Computed values

We ran MACE-MPA-0 (machine-learned potential) on TaSbNbAsO$_{10}$ [Amm2, no. 38] (remark: doubtful: the cell and its end members may not have kept one structure) and found that its ΔH$_{mix}$ relative to Ta$_{2}$NbAsO$_{10}$ (Amm2) and Sb$_{2}$NbAsO$_{10}$ (Amm2) is 8.846 meV/atom.